When monoclinic Zr4S5Se3 in Pm, No. 6 is calculated with PBE+D3(BJ), the directional harmonic mean hole mass ⟨1/mh*⟩⁻¹ is 0.382 m_e. When tetragonal GeBiSbSe4 in I-4m2, No. 119 is calculated with PBE, the lowest zone-center optical phonon frequency (negative if imaginary) is -116.7 cm-1. When monoclinic TiCl4 in P2/c, No. 13 (on the lattice of HfCl4) is calculated with PBE+D3(BJ) (remark: doubtful), the directional harmonic mean hole mass ⟨1/mh*⟩⁻¹ is 3.194 m_e. We ran r2SCAN on trigonal TaW2Mo3C6 in P3m1, No. 156 (+0.75% biaxial strain in the (0001) plane) and found that its lattice parameter a is 2.956 Å, its lattice parameter c is 17.00 Å, its theoretical density is 11.73 g/cc, its mean nearest-neighbour (NN) spacing is 2.203 Å, its minimum first-shell distance around Ta is 2.271 Å and its d_max from Ta to its first coordination shell is 2.273 Å. When tetragonal ZrSF2 in P4/mmm, No. 123 is calculated with PET-OMAD-S (machine-learned potential), the V/N is 21.0 Å^3/atom. When LiBiO3 in R-3c is calculated with MACE-MPA-0 (machine-learned potential), the lowest zone-center optical phonon frequency (negative if imaginary) is -132.2 cm-1. When monoclinic HfSnGe2O8 in Cm, No. 8 (on the lattice of HfTiGe2O8) is calculated with PBEsol0, the theoretical direct band gap is 5.391 eV. When monoclinic La2LuAlO6 in C2/m, No. 12 (-1.6% uniaxial strain along [001]) is calculated with PBE+D3, the me* is 0.79 m_e. When cubic CaTi2SnO6 in Fm-3m, No. 225 is calculated with PBEsol, the formation energy from the elements is -2.74 eV/atom. When tetragonal SnPb4Ge5 in I-4m2, No. 119 is calculated with SCAN, the V/N is 31.2 Å^3/atom. When tetragonal NbTaW2 in P4/mmm, No. 123 is calculated with SevenNet-0 (machine-learned potential), the V/N is 17.1 Å^3/atom. We ran PBEsol on WSiC2 in P63mc (-2.4% biaxial strain in the (10-10) plane) and found that its electronic density of states near the Fermi level (within about 0.2 eV) is 0.446 states/eV per atom.